A surface Ge atom (bonded to 3 Ge, and to C of the adsorbate; 0.5 Å below the adsorbate-free surface's top heavy atom; one of 2 alike) beside intact adsorbed thiophene on bare Ge(100) in the p(2×2) buckled-dimer reconstruction (areal coverage of 0.78 per square nanometer) was studied in r2SCAN ΔSCF on r2SCAN+rVV10 geometries (remark: its lab check passed, but had no case like this; a 3p hole stands in for the 3d one), where its Ge 3d5/2 binding energy (referenced to the vacuum level of the adsorbate-free surface, calibrated to one measured line) equals 33.70 eV, its Ge 3d5/2 chemical shift referenced to the substrate's own Ge 3d5/2 line equals -0.10 eV, its initial-state Ge 3d5/2 chemical shift referenced to the substrate signal equals -0.19 eV and its final-state (screening) contribution to the Ge 3d5/2 binding energy shift from the substrate line equals 0.09 eV.